First-principles data

1. monoclinic Cu2CdSnSe3S (Cm, #8): the RPA on a reaction (on r2SCAN's orbitals) energy cost of releasing solid selenium (RPA) 0.70 eV per Se atom
2. Cu2Al2Se3S (C2): the RPA on a reaction (on r2SCAN's orbitals) energy cost of releasing solid selenium (RPA) 1.31 eV per Se atom
3. triclinic Cu2InAlSe3S (P1, #1): the RPA on a reaction (on r2SCAN's orbitals) energy cost of releasing solid selenium (RPA) 0.89 eV per Se atom
4. TlGaSe2 (I4/mcm): the RPA on a reaction (on r2SCAN's orbitals) energy cost of releasing solid selenium (RPA) 1.38 eV per Se atom
5. orthorhombic KNaSe3 (Cmc21, #36): the RPA on a reaction (on r2SCAN's orbitals) energy cost of releasing solid selenium (RPA) -0.14 eV per Se atom
6. tetragonal CuGaSnSe4 (I-4, #82), reaction: release_Se: the RPA on a reaction (on r2SCAN's orbitals, with some energies from r2SCAN+rVV10) (remark: from its rivals) energy cost of releasing solid selenium (RPA) 0.46 eV per Se atom